{"formula": "thermal atomic layer deposition of CoAl from sequential pulses of Co(acac)3 and Al(CH₃)₃ on the Al/Co-terminated CoAl(110) surface", "case": "doses: 10 Pa for 2 s then 100 Pa for 10 s, with 5 s purges, acac: acetylacetonate", "xc": "a mean-field microkinetic model on RPBE//rev-vdW-DF2 (worse than guessing on published processes)", "remark": "this model missed its lab check; the model has no sink for the precursor's carbon, so any that stays limits growth; no growth of CoAl, with solid C favoured; that may be false, as this functional puts deposition too far uphill", "net GPC (Al, 400 °C) [atoms/nm²]": 0.00, "net GPC (Co, 400 °C) [atoms/nm²]": 0.00}
{"formula": "near-interface Si_Ga plus H in an a-SiO₂/a-InGaZnO₄ stack", "case": "2.5 Å into the amorphous InGaZnO4 from interface 1", "xc": "HSE06 hybrid DFT", "remark": "one site in one model; not checked against measurements", "E_bind of H (isolated-atom reference, positive = stable against loss of the atom), E_F at the amorphous InGaZnO₄ VBM [eV]": 5.15, "energy required to remove the H atom to a free atom, with the Fermi level at midgap of amorphous InGaZnO₄ [eV]": 3.84, "dissociation energy for release of a free H atom, E_F = E_CBM of a-InGaZnO₄ [eV]": 2.52}
{"formula": "SiO_ads on rhodium (211)", "xc": "r²SCAN+rVV10//rev-vdW-DF2", "remark": "the same calculation in rev-vdW-DF2 missed its lab check on binding energies; the slab's lower magnetic state isn't used", "adsorption Gibbs free energy ΔG_ads(T, p) at T = 200 °C and p = 10 Pa, harmonic approximation [eV]": -3.37, "adsorption Gibbs free energy ΔG_ads(T, p) at T = 300 °C and p = 10 Pa, harmonic approximation [eV]": -3.12, "adsorption Gibbs free energy ΔG_ads(T, p) at T = 400 °C and p = 10 Pa, harmonic approximation [eV]": -2.87}
{"formula": "In-Ga-Zn oxide (amorphous, 2:1:2 metal atomic ratio)", "case": "O atom (bonded to 2 In and 2 Zn; 3.92 Å from the defect) at interstitial H (charge +1; as a hydroxyl; nearest metals Zn at 2.4 Å, In at 2.5 Å, Ga at 2.5 Å, Ga at 2.5 Å and Zn at 2.6 Å)", "xc": "r2SCAN meta-GGA", "remark": "not checked against measurements; a learned potential made the glass; without the cell's charged background, about 0.2 eV higher per unit of positive charge; with the core hole its sign may differ", "initial-state O 1s binding energy relative to the average for oxygen in the defect-free film [eV]": -0.26, "defect-induced initial-state shift in the O 1s binding energy of the same atom [eV]": 0.11}
{"formula": "bare Mo(110)", "case": "C atom (bonded to O and W, and to 3 Mo of the surface; C-O 1.26 Å, C-W 2.23 Å, C-surface Mo 2.08 to 2.60 Å) of intact adsorbed W(CO)6, coverage 0.89 per nm²", "xc": "r²SCAN on r²SCAN+rVV10 geometries", "remark": "partly dissociated, with a bond stretched by over 18%", "ground-state Bader charge of C [e]": 0.15, "Bader charge on C in the core-hole state, including the charge of the hole [e]": -0.48, "change in adsorbate Bader electron population from the ground state to the core-hole state (overestimates electron transfer)": 1.05}
{"formula": "the reaction CCHCHCHCHC* → CHCHCHCHC* + C* on Ir(111)", "xc": "harmonic transition-state theory on RPBE//rev-vdW-DF2", "decadic logarithm of the forward rate coefficient in s⁻¹ at 200 °C": -3.0, "decadic logarithm of the forward rate coefficient in s⁻¹ at 300 °C": 0.1, "decadic logarithm of the forward rate coefficient in s⁻¹ at 400 °C": 2.2, "log10 of the site-normalized backward rate constant in s⁻¹ at unit coverages, 300 °C": 1.0}
{"formula": "clean Si(100)-p(2×2) with buckled dimers", "case": "Br atom (bonded to Si of the surface; one of 2 alike) of reacted Br2 (split into 2 × Br (on Si)), coverage 0.85 per nm²", "xc": "PBEsol ΔSCF on r²SCAN+rVV10 geometries", "remark": "its lab check passed, but had no case like this; other products may be lower", "Br 3d5/2 BE (vs. E_vac of the adsorbate-free surface, one-point calibration to experiment) [eV]": 74.10}
{"formula": "a-SiO₂ (1.4 free OH nm⁻²)", "case": "etch step (*O)3Si(OH) + HF(g) → (*O)3SiF + H2O(g) (HF replacing OH), at the Si that starts bonded to O at 1.62, O at 1.64, O at 1.64 and O at 1.66 Å, whose 1.62 Å bond breaks, 1.45 nm² cell", "xc": "transition-state theory on HSE06-D3(BJ)//r²SCAN+rVV10", "remark": "r2SCAN+rVV10 missed its lab check on barriers; one patch of a glass that a learned potential made; one site of one small amorphous model; other bonds change too; the surface is metastable, as it has a lower form", "log base 10 of the number of barrier crossings per second per open site from the gas at 25 °C and 1 Torr": -9.6, "log base 10 of the number of barrier crossings per second per open site from the gas at 250 °C and 1 Torr": -4.6, "log base 10 of the number of barrier crossings per second per open site from the gas at 600 °C and 1 Torr": -1.9, "log base 10 of the per-second reaction rate constant of the adsorbed species at 25 °C": -5.1, "log base 10 of the per-second reaction rate constant of the adsorbed species at 250 °C": 2.1, "log base 10 of the per-second reaction rate constant of the adsorbed species at 600 °C": 5.9}
{"formula": "indium gallium oxide (amorphous, 3 In per 1 Ga)", "case": "O atom (bonded to 2 In and 1 Ga; 3.20 Å from the defect) at an O vacancy (charge +2; the missing O was bonded to 3 In; nearest metals In at 2.3 Å, In at 2.4 Å, In at 2.5 Å, In at 2.8 Å and Ga at 3.7 Å)", "xc": "HSE06 on r²SCAN geometries", "remark": "such values missed their lab check; a learned potential made the glass", "NQCC C_Q for ¹⁷O [MHz]": 5.34}
{"formula": "an isolated pair of neutral C and Ar atoms", "case": "lowest electronic state found, relative to the separate atoms", "xc": "scalar-relativistic r²SCAN", "remark": "not checked against measurements", "interaction potential at an internuclear distance of 0.8 Å [eV]": 74.22, "interaction potential at an internuclear distance of 0.9 Å [eV]": 44.17, "interaction potential at an internuclear distance of 1 Å [eV]": 26.36, "interaction potential at an internuclear distance of 1.1 Å [eV]": 15.91, "interaction potential at an internuclear distance of 1.2 Å [eV]": 9.757, "interaction potential at an internuclear distance of 1.3 Å [eV]": 6.104}
{"formula": "dissociation of adsorbed CH₃C(C)CH₂ into adsorbed CH₃C(C)CH and H on W(110)", "xc": "rev-vdW-DF2", "remark": "this method missed its lab check", "transition-state energy relative to the adsorbed reactant [eV]": 0.40}
{"formula": "hexagonal La₂O₃", "case": "nearest-neighbor N_{O}–N_{O} pair, in its lowest form at each charge", "xc": "r2SCAN meta-GGA", "remark": "the pair may not be bound; not checked against measurements", "ε(2+/2-) − E_v [eV]": 2.23, "rate of change with pressure of E_T − E_V for the (+2/-2) level [meV/GPa]": -16, "pressure derivative of the (+2/-2) level depth below the conduction-band minimum [meV/GPa]": 17}
{"formula": "TaCl₄ on the Al-terminated (110) surface of Al₃Ta", "xc": "optB88-vdW//rev-vdW-DF2", "remark": "the same calculation in rev-vdW-DF2 missed its lab check on binding energies; the program warned about an electronic state", "adsorption Gibbs free energy ΔG_ads(T, p) at T = 200 °C and p = 10 Pa, harmonic approximation [eV]": -1.86, "adsorption Gibbs free energy ΔG_ads(T, p) at T = 300 °C and p = 10 Pa, harmonic approximation [eV]": -1.57, "adsorption Gibbs free energy ΔG_ads(T, p) at T = 400 °C and p = 10 Pa, harmonic approximation [eV]": -1.29}
{"formula": "free-standing (101) slab of polar orthorhombic (Pca21) Hf₀.₅Zr₀.₅O₂ with 8 cation layers", "case": "polar axis c, Hf and Zr in alternate planes, 1×2 cell, with 3 × (OH⁻ added on the positive face and H⁺ added on the negative face) per 74 Å² cell", "xc": "PBEsol on r²SCAN+rVV10 geometries", "remark": "not checked against measurements; includes the effect of the field from its faces' net charge", "surface excess energy per unit area relative to the parent crystal and gaseous H₂O at 0 K, averaged over both sides [J/m^2]": 1.084, "formation energy relative to monoclinic P21/c bulk and gas-phase H₂O at 0 K [meV per cation]": 366.4, "reaction energy relative to the bare film per pair of charges added to the surfaces, with uptake of H₂O (negative if favorable) [eV]": -2.291}
{"formula": "surface reaction CH₂C(O)CHC(C)O_ads → CC(O)CHCO_ads + CH₂_ads over Co(0001)", "xc": "harmonic transition-state theory on rev-vdW-DF2", "remark": "this method missed its lab check on barriers", "decadic logarithm of the forward rate coefficient in s⁻¹ at 200 °C": 3.9, "decadic logarithm of the forward rate coefficient in s⁻¹ at 300 °C": 5.6, "decadic logarithm of the forward rate coefficient in s⁻¹ at 400 °C": 6.8, "log10 of the site-normalized backward rate constant in s⁻¹ at unit coverages, 300 °C": 9.8}
{"formula": "reaction SiF₃-OSi(OH)₃ + HF + H₃PO₄ (aq, Si-O cleavage, SiO₂ cluster model)", "case": "3 further explicit waters, etchant at 1 mol/L, its parts already together, associative path", "xc": "B3LYP-D4/C-PCM", "remark": "this method missed its lab check", "rise in G at 25 °C evaluated between the same two points as the ωB97M-V barrier [kJ/mol]": 9.4}